HfAl2CaO6 [R32]
functional: DFT-PBE
hole mass (harmonic mean over directions): 0.939 m_e

CuGaI4 [I-4], +0.75% biaxial strain in the (001) plane
functional: DFT (LDA)
hole mass (harmonic mean over directions): 0.713 m_e

Bi4S3Te3, nanosheet
functional: GLLB-SC
hole mass (harmonic mean over directions): 0.286 m_e

wurtzite AlN [P63mc], +2.4% shear strain between [0001] and [11-20]
functional: GLLB-SC
hole mass (harmonic mean over directions): 0.766 m_e

Sn2Hf4SiGeO16 [Pmmm], +0.5% uniaxial strain parallel to [010]
functional: DFT-PBE
hole mass (harmonic mean over directions): 1.752 m_e
energy relative to the unstrained cell: 0.252 meV/atom
uniaxial stress, positive in tension: 1.549 GPa

NaGe3P3 [Pmc21], under biaxial strain of -2% in the (001) plane
functional: PBE+D3
remark: doubtful
hole mass (harmonic mean over directions): 0.799 m_e

SnBaF6 [R-3]
functional: revPBE
remark: doubtful
hole mass (harmonic mean over directions): 6.932 m_e

MoTiLi2O6 [R-3]
functional: DFT (LDA)
remark: doubtful
hole mass (harmonic mean over directions): 1.694 m_e

Al2TeSe [R3m]
functional: rev-vdW-DF2
hole mass (harmonic mean over directions): 0.315 m_e
shear modulus (Hill average): 17.14 GPa
Young's modulus (Hill average): 42.97 GPa
elastic constant C11: 82.29 GPa
elastic constant C12: 20.62 GPa

InGaO3 [Cm]
functional: DFT-PBEsol
remark: doubtful
hole mass (harmonic mean over directions): 3.572 m_e

Ti2ZrHfO8 [Pm], -1.5% uniaxial strain parallel to [010]
functional: WC
remark: doubtful
hole mass (harmonic mean over directions): 1.128 m_e

Mg6SeTe5 [Cmmm]
functional: DFT (LDA)
remark: doubtful: the gap is so narrow that the bands may be inverted
hole mass (harmonic mean over directions): 0.457 m_e

hexagonal BN, under biaxial strain of -2% in the (0001) plane
functional: optB88-vdW
remark: doubtful
hole mass (harmonic mean over directions): 1.097 m_e

AlGa2InP4 [Pm], +1% uniaxial strain parallel to [001]
functional: DFT-PBE
hole mass (harmonic mean over directions): 0.262 m_e
energy relative to the unstrained cell: 0.721 meV/atom
uniaxial stress, positive in tension: 1.156 GPa

GeSi5 [Imm2]
functional: DFT-r2SCAN
hole mass (harmonic mean over directions): 0.203 m_e

Zn2Cd2S3Se [P3m1]
functional: DFT-r2SCAN
hole mass (harmonic mean over directions): 0.382 m_e